| Formula | Symmetry | Case | Method | Remark | Result |
|---|---|---|---|---|---|
| zinc-blende aluminum arsenide | - | defect pair of H in an interstitial position and Be on the Al site, charge 0, C3v symmetry | RPBE at r²SCAN's lattice | - | H–As bond length at the defect (64-site supercell, single k-point) 1.552 Å; Be–H bond length at the defect (64-site supercell, single k-point) 1.710 Å |
| 3C-gallium phosphide | - | defect pair of a P-site vacancy and Te on the P site, charge +1, spin 1/2, about C1 symmetry, nucleus: Ga with 3 P at 2.37 to 2.38 Å, with the most spin | HSE | this charge is never the stable one; the isotropic part lacks core polarization | ⁶⁹Ga principal hyperfine coupling constant (smallest in magnitude) 1596 MHz; ⁶⁹Ga A-tensor eigenvalue of intermediate magnitude 1599 MHz; largest-magnitude principal value of the ⁶⁹Ga hyperfine tensor 1821 MHz |
| dysprosia | Ia-3 | Ag in an interstitial position | HSE | the guest may have taken a host atom's site; this charge state isn't settled | r$_{min}$(Ag–O), charge state q = -2 2.41 Å |
| Ti(CH$_3$)Cl$_2$* → TiCl$_2$* + CH$_3$* on the Si/Ti-terminated C54-TiSi$_2$(131) surface, indexed with a < b < c | - | - | rev-vdW-DF2 | - | Ti–C distance in the transition state, breaking bond 2.82 Å; imaginary frequency of the transition state (magnitude, rigid slab) 172 cm^-1; net Bader charge on the adsorbate in the activated complex -0.64 e; zero-point energy correction to the forward activation energy 0.02 eV |
| C on O's site near the interface of amorphous Al2O3 on β-Ga2O3(-201) | - | 0.8 Å into the β-Ga2O3 from interface 1 | r²SCAN | one site in one model; one charge is only metastable; the same calculation in HSE06 missed its lab check | (-1/-2) charge-state transition level above the valence-band edge of β-Ga$_2$O$_3$ 4.18 eV |
| cubic yttria | Ia-3 | defect pair of H in an interstitial position and F on the O site, charge -1, spin 1/2, about C1 symmetry, nucleus: F with 4 Y at 2.35 to 2.46 Å and 1 H at 2.48 Å, part of the defect, 2.35 Å from the atom with the most spin | HSE | in a test radical the isotropic part was over 25% off the all-electron value | ¹⁹F isotropic hfc constant 9.48 MHz; anisotropic hf coupling A$_{aniso}$ of ¹⁹F (A∥ = A$_{iso}$ + 2A_aniso) 1.66 MHz |
| third activated complex of the reaction in which an aqueous HF$_2$⁻ ion breaks the silicon–oxygen bond of the SiO$_2$ model compound SiF$_3$-OSi(OH)$_3$ | - | 4 further explicit waters, etchant at 1 mol/L, associative path; at this point: H transfer | ωB97M-V/SMD//B3LYP-D4 | - | Si–O(leaving group) Wiberg bond index 0.42; IAO partial charge of the central Si 2.00 e; IAO atomic charge on the departing O atom -0.92 e |
| theta-aluminum oxide | - | diffusion of interstitial Ar, path: the lowest for long-range travel along one line, charge 0 | GGA-PBEsol | not checked against measurements | lowest principal value of the migration dipole tensor, P$_{saddle}$ − ⟨P$_{ground}$⟩ with the ground state averaged over its orientations (positive when it dilates the lattice) -5.4 eV; second-largest eigenvalue of the migration dipole tensor P$_{sad}$ − ⟨P$_{gs}$⟩, ground state averaged over its orientations, positive sign for dilation -0.4 eV; largest principal value of the saddle-point elastic dipole tensor relative to the orientationally averaged ground-state dipole tensor (positive for lattice expansion) 6.6 eV |
| Y-V co-doped m-HfO$_2$ (P21/c), 6.25 cat% Y and 6.25 cat% V | - | stress-free, one quasi-random Hf28Y2V2O64 cell | r²SCAN+rVV10 | - | mean static relative permittivity at constant strain 19.8; smallest principal component of the clamped static dielectric tensor 15.2; ε$_2$^S (static, ε$_1$^S ≤ ε$_2$^S ≤ ε$_3$^S, principal values) 21.3; largest principal static dielectric constant at fixed strain 23.0 |
| hydrolytic cleavage of Si(CH$_3$)(OH)$_2$-OSi(OH)$_3$ (model cluster for low-k SiOCH) at its Si–O bond with the aid of NH$_3$ in aqueous medium | - | 3 further explicit waters, etchant at 1 mol/L, associative path | LC-ωPBE-D3(BJ)/SMD//B3LYP-D4 | this method missed its lab check | Δ‡G at 25 °C (greatest increase from the reactants or any preceding local minimum) 73.0 kJ mol⁻¹; per-bond log10 TST rate (rate in s⁻¹) for 1 M etchant at T = 25 °C 0.0 |
| a-InGaZnO (In:Ga:Zn = 1:4:1) | - | O atom (bonded to 3 Ga and 1 Zn; 3.49 Å from the defect) at an O vacancy holding two H (charge 0; as two H on metals; the missing O was bonded to 1 In, 1 Ga and 2 Zn; nearest metals Zn at 1.9 Å, Zn at 2.0 Å, In at 2.2 Å, Ga at 2.3 Å and Ga at 3.6 Å) | LAK on r²SCAN geometries | such values missed their lab check; a learned potential made the glass; includes a lasting rearrangement of the glass | ¹⁷O quadrupolar coupling constant C_Q -2.82 MHz |
| dicobalt silicide | Pnma | atomic site-swapping disorder, long-range order parameter 0.74, where 1 is ordered and 0 random, begun with parallel moments | LDA on PBEsol geometries | any ferromagnetism of this host is weak, and may not be real | mean absolute value of the on-site magnetic moments m$_i$ 0.31 μ_B; maximum absolute atomic magnetic moment 1.66 μ_B |
| alpha-quartz silica | P3$_2$21 | defect pair of S on the O site and B on the Si site, charge 0, spin 1/2, about C1 symmetry | HSE | - | integrated spin density summed over all B sites 0.00 electrons; integrated spin density summed over all O sites 0.12 electrons; integrated spin density summed over all S sites 0.87 electrons; integrated spin density summed over all Si sites 0.01 electrons |
| reaction of GeCl$_2$(OH)–OGeH$_3$ (model compound for GeO$_2$) with HF and the H$_3$O⁺ ion that cleaves the Ge–O linkage in water | - | 3 further explicit waters, etchant at 1 mol/L, its parts already together, associative path | PBE0-D3(BJ)/SMD//B3LYP-D4 | this method missed its lab check | ΔG of the reactant complex vs. separated reactants (25 °C) 21.8 kJ mol⁻¹ |
| a-InGaZnO (In:Ga:Zn = 1:2:1) | - | O atom (bonded to 3 In; 3.08 Å from the defect) at an O vacancy (charge 0; the missing O was bonded to 2 In, 1 Ga and 1 Zn; nearest metals Zn at 1.7 Å, In at 2.1 Å, In at 2.1 Å, Ga at 2.5 Å and In at 3.3 Å) | r²SCAN | not checked against measurements; a learned potential made the glass; with the core hole its sign may differ | initial-state chemical shift of the O 1s binding energy from its mean in the defect-free film -0.42 eV; initial-state O 1s core-level binding energy shift relative to the same atom in the defect-free structure 0.15 eV |
| one Pt adatom at the triangular-microfaceted B step of the Ti(0001) surface | - | - | RPBE | the same calculation in r2SCAN+rVV10 missed its lab check on barriers | activation energy for adatom hopping on the upper terrace 0.179 eV; ledge diffusion barrier, hopping at the foot of the step 0.160 eV; E$_{hop}$ for descent over the step (from the upper edge) 1.268 eV; ES barrier for descent by hopping, E$_{saddle}$(step) − E$_{saddle}$(terrace) 1.028 eV; step-down diffusion barrier via atomic exchange, relative to the upper-edge site 0.463 eV; additional step-edge barrier for exchange descent, taken as descent saddle energy minus terrace saddle energy 0.223 eV |
| wurtzite gallium nitride | - | defect pair of a N interstitial and Ge on the Ga site, charge +1, spin 1/2, about C1 symmetry, nucleus: N with 4 Ga at 1.93 to 1.96 Å, 2.83 Å from the atom with the most spin | HSE | - | principal component of A(¹⁴N) with the smallest absolute value 7.35 MHz; ¹⁴N principal hyperfine coupling constant (middle by magnitude) 7.38 MHz; largest-magnitude principal component of the nitrogen-14 hyperfine interaction 13.5 MHz; part of the ¹⁴N hyperfine constant a$_{iso}$ due to core-electron spin polarization -1.88 MHz |
| rhombohedral LaAlO3 | R-3c | vacancy of O next to a vacancy of O, charge 0, atom: O with 2 Al at 1.89 to 1.92 Å and 4 La at 2.57 to 2.79 Å, 2.7 Å from the defect | r²SCAN | the vacancy's electrons may be shared out unevenly | QTAIM atomic charge of O in the ground state -1.58 e; Bader charge difference Δq of O (defective minus pristine crystal) -0.03 e |
| dissociation of adsorbed SiH$_3$Cl into adsorbed SiH$_2$Cl and H on the Si/Ti-terminated Ti$_5$Si$_3$(0001) surface | - | - | optB88-vdW//rev-vdW-DF2 | the same calculation in rev-vdW-DF2 missed its lab check; the program warned about an electronic state; the saddle has no imaginary mode on a rigid slab; the barrier may be too low, as DFT didn't follow the whole path; it probably has a faster way to split | energy barrier for the surface reaction from the adsorbed initial state 0.35 eV |
| F-terminated Si(111) (one F per top-layer Si atom) | - | Cl atom (bonded to Si of the surface) of reacted ZrCl4 (split into Cl3FZr (with F from the slab, on F) and Cl (on Si)), coverage 0.87 per nm² | r²SCAN ΔSCF on r²SCAN+rVV10 geometries | its lab check passed, but had no case like this; an idealized termination; other products may be lower | E$_B$(Cl 2p3/2) (adsorbate-free surface E$_{vac}$ = 0, calibrated to one experimental line) 205.41 eV |
| 4H-silicon carbide | - | defect pair of O in an interstitial position and S on the C site, 4H polytype, charge +1, spin 1/2, on the quasi-cubic site of C, about C1 symmetry, nucleus: O with 3 Si at 1.67 to 1.78 Å, part of the defect, 2.1 Å from the atom with the most spin | r²SCAN on HSE06 geometries | this charge is never the stable one; in a test radical the isotropic part was over 25% off the all-electron value | ¹⁷O isotropic hyperfine coupling constant -92.6 MHz; A$_{dip}$(¹⁷O) (A∥ = A$_{iso}$ + 2A_dip) -20.0 MHz |
| indium zinc oxide (amorphous, 1 In per 5 Zn) | - | Zn atom (bonded to 4 O at 1.92 to 2.02 Å) (the higher in coupling of 2 such), defect-free, quenched sample 5 | HSE06 on r²SCAN geometries | such values missed their lab check; a learned potential made the glass | ⁶⁷Zn C_Q -15.1 MHz |
| gallium zinc oxide (amorphous, 5 Ga per 1 Zn) | - | Ga atom (bonded to 5 O; to 6 O without the defect; 2.39 Å from the defect) at interstitial H (charge -1; as a hydroxyl; nearest metals Zn at 2.3 Å, Ga at 2.3 Å, Ga at 2.4 Å, Ga at 2.7 Å and Ga at 3.0 Å) | HSE06 on r²SCAN geometries | such values missed their lab check; a learned potential made the glass; metals trap two of the electrons; includes a lasting rearrangement of the glass | NQCC C_Q for Ga-71 -17.5 MHz |
| a-In$_2$O$_3$ | - | O atom (bonded to 3 In; 3.31 Å from the defect) at interstitial H (charge -1; as a hydroxyl; nearest metals In at 2.5 Å, In at 2.6 Å, In at 2.7 Å, In at 2.9 Å and In at 3.0 Å) | r²SCAN | not checked against measurements; a learned potential made the glass; it may ionize in a larger cell; metals trap two of the electrons, and in HSE06 such forms are almost never as stable as charge +1; without the cell's charged background, about 0.2 eV higher per unit of positive charge; with the core hole its sign may differ | initial-state chemical shift of the O 1s binding energy from its mean in the defect-free film -0.59 eV; initial-state O 1s core-level binding energy shift relative to the same atom in the defect-free structure -0.52 eV |
| monoclinic hafnia | P2$_1$/c | defect pair of Sr on the Hf site and S on the O site, charge -1, spin 1/2, on the O site with 3 Hf at a mean 2.08 Å, about C1 symmetry, nucleus: O with 3 Hf at 2.07 to 2.20 Å and 1 Sr at 2.42 Å, 3.02 Å from the atom with the most spin | DD-PBE0 on HSE06 geometries | this charge is never the stable one | ¹⁷O isotropic hyperfine coupling constant -8.61 MHz; A$_{dip}$(¹⁷O) (A∥ = A$_{iso}$ + 2A_dip) -4.08 MHz; ¹⁷O quadrupolar coupling constant C$_Q$ 0.94 MHz; spin density integrated over the atom's Voronoi cell 0.028 electrons |
| IGZO | P2/m | Re on the Ga site, Ga and Zn ordered in rows, charge +1, spin 3/2, about C1 symmetry, nucleus: Zn with 4 O at 1.95 to 1.98 Å, 3.52 Å from the atom with the most spin | r²SCAN on HSE06 geometries | the isotropic part lacks core polarization | isotropic hyperfine coupling constant of ⁶⁷Zn 12.1 MHz; Zn-67 anisotropic HFCC A$_{dip}$ (A∥ = A$_{iso}$ + 2A_dip) 0.55 MHz |
| HCO on Ru(10-15) with 2.4 Me-amd nm⁻² preadsorbed | - | 1.69 nm² cell, Me-amd: N,N'-dimethylacetamidinate | rev-vdW-DF2 | an adsorbed state may be short-lived | adsorbate net charge from Bader charge analysis -0.88 e; ΔΦ (after minus before adsorption) -0.05 eV; harmonic ν$_{max}$ of the adsorbate 1812 cm^-1 |
| gas-phase ligand exchange between SnH$_3$Cl and BH$_3$ to form SnH$_4$ and BH$_2$Cl | - | - | ωB97X-D3(BJ) | - | r(Sn–Cl) of the reacting bond in the first reactant 2.32 Å; Mayer bond order (MBO) of the reactive Sn–Cl bond in the first reactant 0.94; Hirshfeld partial charge on the Sn atom of the first reactant 0.45 e; length of the boron–hydrogen bond that reacts in the second reactant 1.20 Å; Mayer bond order in reactant 2 of the B–H bond involved in the reaction 0.98; boron partial charge in reactant 2 (Hirshfeld scheme) 0.18 e |
| indium gallium oxide (amorphous, 3 In per 1 Ga) | - | O atom (bonded to 2 In and 1 Ga at 1.83 to 2.10 Å), defect-free, quenched sample 7 | r²SCAN | such values missed their lab check; a learned potential made the glass | ¹⁷O quadrupolar coupling constant C_Q 5.04 MHz; electric field gradient asymmetry parameter 0.60 |
| OH-terminated m-ZrO$_2$(001) (7.5 bridging OH nm⁻²) | - | C atom (in C12H29N3Ta; bonded to N and 3 C) of the adsorbed product of the step O-H* + Ta(NtBu)(NEt2)3 → O-Ta(NtBu)(NEt2)2* + HNEt2, coverage 0.93 per nm² | r²SCAN ΔSCF on r²SCAN+rVV10 geometries | not checked against measurements; the product may have lower forms | core-level C 1s binding-energy shift (relative to C bonded to N and 3 C in gaseous Ta(NtBu)(NEt2)3) -0.29 eV; initial-state part of the C 1s shift (relative to C bonded to N and 3 C in gaseous Ta(NtBu)(NEt2)3) 0.60 eV; final-state (screening) part of the C 1s shift (relative to C bonded to N and 3 C in gaseous Ta(NtBu)(NEt2)3) -0.89 eV |
| InAlP$_2$ (P-4m2) containing 1.4×10²¹ C atoms/cm³ in place of 12.5% of the In atoms | - | ordered alloy, periodic array of neutral dopants, at the undoped r2SCAN lattice, site symmetry m, no spin-orbit coupling | r²SCAN | not checked against measurements; another form is close in energy, and other methods may prefer it | energy of the conduction valley at 0.21 of the way from Γ to Z relative to the band edge in the undoped host 0.134 eV; change on doping in the energy of the conduction valley at 0.21 of the way from Γ to Z relative to the band edge 0.002 eV; energy of the conduction valley at R relative to the band edge in the undoped host 0.267 eV |
| hydroxyl-covered MgO(111) bearing 13.1 bridge-bonded OH per nm² | - | Zn atom (bonded to 2 C, and to O of the surface) of intact adsorbed ZnEt2, coverage 1.09 per nm² | PBEsol ΔSCF on r²SCAN+rVV10 geometries | not checked against measurements | ΔE$_B$(Zn 2p3/2) relative to Zn bonded to 2 C in gas-phase DEZ -3.72 eV |